Computed values

Task: estimate the RPBE//r²SCAN+rVV10 result for the reaction BuSH → SBu* + H* (by S-H scission; BuSH = butanethiol) on bare Co(0001) slab (0.84 nm² cell) (remark: not checked against measurements).
Answer: energy of the adsorbed products relative to the separated reactants -1.07 eV

Task: estimate the rev-vdW-DF2//r²SCAN+rVV10 result for SiMe2(NMe2)2 adsorbed on bare rutile TiO2(110) (coverage 0.87 per nm², intact) (remark: not checked against measurements; depends on the slab's thickness).
Answer: adsorption energy, defined as E(adsorbate/surface) − E(surface) − E(free adsorbate) -1.08 eV

Q: What does r²SCAN+rVV10//rev-vdW-DF2 give for F adatom on Ir(111) precovered with 3.9 CO per nm² (1.03 nm² cell) (remark: the same calculation in rev-vdW-DF2 missed its lab check on clean surfaces)?
A: The energy of adsorption (negative = exothermic) is -3.57 eV and the adsorption energy penalty vs. the clean surface (positive = weaker binding) is -0.05 eV.

Task: estimate the LAK on r²SCAN geometries result for a Zn atom (bonded to 4 O; 3.24 Å from the defect) at an O vacancy (charge 0; the missing O was bonded to 1 Ga and 2 Zn; nearest metals Ga at 1.6 Å, Zn at 1.7 Å, Zn at 1.7 Å, Zn at 3.0 Å and Zn at 3.2 Å) in amorphous oxide with a metal composition of In:Ga:Zn = 5:1:3 (remark: such values missed their lab check; a learned potential made the glass).
Answer: C_Q (e²qQ/h) of ⁶⁷Zn 26.2 MHz

Task: estimate the r²SCAN ΔSCF on HSE06 geometries result for a Si atom (bonded to 4 O at 1.57 to 1.83 Å; 3.2 Å from the defect's centre; 1.8 Å into the amorphous SiO2 from the interface) at an O vacancy (charge +2; 0.5 Å into the monoclinic HfO2 from the interface) in a stack of monoclinic HfO2(001) film on an amorphous SiO2 substrate (remark: atoms' shifts narrowly missed their lab check; one small model of the interface; atoms move off their sites; the frozen core made Si's shifts 12% too large in test molecules).
Answer: EB(Si 2p, with defect) − EB(Si 2p, same atom without defect) 1.15 eV

Q: What does scalar-relativistic CCSD(T) give for an isolated pair of neutral S and Nb atoms (lowest electronic state found, classical scattering by the repulsive part of the potential, by centre-of-mass energy) (remark: not checked against measurements)?
A: The diffusion cross section at 100 eV is 3.89 Å², the diffusion cross section at 300 eV is 2.38 Å², the diffusion cross section at 1000 eV is 1.17 Å² and the diffusion cross section at 3000 eV is 0.563 Å².

Q: What does transition-state theory on RPBE//r²SCAN+rVV10 give for the etch step (*O)2SiF2 + CHF3(g) → (*O)SiF3 + *OCHF2 (CHF3 breaking the Si-O back bond) on SiO2 (amorphous, F coverage 4.1 nm⁻²) (at the Si that starts bonded to F at 1.56, F at 1.58, O at 1.60 and O at 1.61 Å, whose 1.61 Å bond breaks, 1.45 nm² cell) (remark: r2SCAN+rVV10 missed its lab check on barriers; one patch of a glass that a learned potential made; one site of one small amorphous model; the surface is metastable, as it has a lower form)?
A: The log10 of the reaction rate per free site in s⁻¹ from the gas phase at 1 Torr and 25 °C is -48.3, the log10 of the reaction rate per free site in s⁻¹ from the gas phase at 1 Torr and 250 °C is -26.9 and the log10 of the reaction rate per free site in s⁻¹ from the gas phase at 1 Torr and 600 °C is -15.3.

Q: What does rev-vdW-DF2 give for the band of the rock of CH3 bonded to Si (mixed with the antisymmetric Si-C stretch of CH3 bonded to Si; the 3rd highest in wavenumber of 3 such; 3 modes per cell) at the reacting site after the step Ge-H* + SiMe3(NMe2) → Ge-SiMe3* + HNMe2 on H-passivated Ge(100)-2×1 surface made up of H–Ge–Ge–H dimers (1.3 nm² cell) (remark: not checked against measurements; the product may have lower forms)?
A: The integrated IR absorption intensity per cell, polarised along the surface normal is 0.8 km/mol.

Q: What does r²SCAN give for a Ga atom (neighbours O at 1.86, 1.93, 1.93 and 1.99 Å; nearest metal Ga at 2.90 Å; 1.85 Å from the defect) at an O vacancy (charge +1; the missing O was bonded to 3 Ga; nearest metals Ga at 1.8 Å, Ga at 1.8 Å, Ga at 2.8 Å, Ga at 3.1 Å and Ga at 3.6 Å) in Ga2O3 with an amorphous structure (remark: a learned potential made the glass; this form is never the stable one in HSE06)?
A: The s-channel spin population in the atom's projector augmented-wave sphere is 0.044 electrons, the p-electron spin moment of the atom within its PAW sphere is 0.043 electrons and the d spin density integrated over the atom's PAW sphere is 0.012 electrons.

Q: What does HSE give for a Fe_Zr center in m-ZrO2 (charge +1, spin 5/2, about C1 symmetry, nucleus: O with 1 Fe at 2.07 Å and 3 Zr at 2.11 to 2.24 Å, 2.07 Å from the atom with the most spin)?
A: The ¹⁷O isotropic hyperfine coupling constant is -13.4 MHz, the anisotropic part b of the ¹⁷O hyperfine interaction (A∥ = a_iso + 2b) is -3.41 MHz, the nuclear quadrupole coupling constant of ¹⁷O is -1.84 MHz, the asymmetry parameter η is 0.27, the Voronoi spin population of the atom is 0.114 electrons and the net s-electron spin within the atom's projector augmented-wave sphere is 0.008 electrons.

Task: estimate the ωB97M-V/C-PCM//B3LYP-D4 result for aqueous Si–O scission in a Si(OSiH3)2F-OSiH3 cluster used to model SiO2 (H2O as the attacking species, H2PO4⁻ as the assisting anion) (3 further explicit waters, etchant at 1 mol/L, associative path) (remark: this method missed its lab check; the change with temperature is unreliable).
Answer: log10 of the Eyring rate constant per bond (s⁻¹) at 80 °C and 1 M etchant 2.8 and log10 of the Eyring rate constant per bond (s⁻¹) at 160 °C and 1 M etchant 2.7

Task: estimate the PBEsol ΔSCF on r²SCAN+rVV10 geometries result for a surface O atom (bonded to H and 3 Zn; level with the surface's top heavy atom; one of 6 alike) of hydroxylated (0001) slab of wurtzite ZnO (bridging OH: 5.6 nm⁻²) (remark: the slab has an unscreened polarization field).
Answer: binding energy Eb of the oxygen 1s level with respect to the vacuum level on a scale anchored to one measured peak 534.68 eV

Task: estimate the TASK on r²SCAN geometries result for SiGe (F-43m) with Ga on 3.7% of the Si sites (8.7×10²⁰ cm⁻³) (ordered alloy, periodic array of neutral dopants, at the undoped r2SCAN lattice, no spin-orbit coupling) (remark: not checked against measurements).
Answer: EV(doped) − EV(undoped) with the host cores aligned 0.157 eV, unfolded spectral weight of the valence band maximum 94 %, Ga character of the VBM 4.6 %, doping-induced conduction band edge shift (aligned at the host cores) 0.071 eV, retained spectral weight at the conduction band minimum (CBM) 98 % and Ga character of the CBM 1.2 %

Q: What does r²SCAN+rVV10 give for the reaction Ru(EtCp)2 → C14H17Ru* + H* (by C-H scission; Ru(EtCp)2 = bis(ethylcyclopentadienyl)ruthenium) at a full inhibitor layer of aniline (bound by aniline → C6H6N* + ½ H2; 3.4 per nm²) on bare WC(0001), ending in W (0.88 nm² cell) (remark: an unconfirmed saddle; other bonds change too)?
A: The dTS(C–H), reacting atoms is 1.59 Å, the dTS(H–W), reacting atoms is 1.85 Å and the dTS(C–W), reacting atoms is 2.50 Å.

Task: estimate the LAK on r²SCAN geometries result for a Zn atom (bonded to 4 O; 2.78 Å from the defect) at interstitial H (charge +1; as a hydroxyl; nearest metals Ga at 2.3 Å, Zn at 2.5 Å, Zn at 2.6 Å, Ga at 2.6 Å and Zn at 2.8 Å) in amorphous InGaZnO4 (cooled at 270 K/ps) (remark: such values missed their lab check; a learned potential made the glass; includes a lasting rearrangement of the glass; the sign means little, as η is near 1).
Answer: C_Q (e²qQ/h) of ⁶⁷Zn 18.4 MHz

Task: estimate the CCSD(T)//PBE0-D3(BJ) result for the gas-phase reaction SnCl3(NH2) → SnCl2(NH2) + Cl.
Answer: bond dissociation enthalpy at 298 K 350.1 kJ mol⁻¹